First-principles data

CdI2-type FeBr2 (P-3m1), sheet, 1 layer by RPBE -> N(E) within ~0.2 eV of E_F 0.857 states/eV per atom, spin polarization around the Fermi energy -100 %, highest spin magnetic moment among all atomic sites 3.402 μ_B
Cu3Au-type TiZn3 by optB86b-vdW -> N(E) within ~0.2 eV of E_F 0.781 states/eV per atom, average v_F 3.545 10⁵ m/s
HfTa2C3 (No. 139) by vdW-DF-cx -> N(E) within ~0.2 eV of E_F 0.292 states/eV per atom
Fe3MnPtNi (No. 99), (1 1 0) surface, 5.4 Å thick film by LDA -> N(E) within ~0.2 eV of E_F 1.322 states/eV per atom, spin polarization around the Fermi energy -38.24 %, highest spin magnetic moment among all atomic sites 3.724 μ_B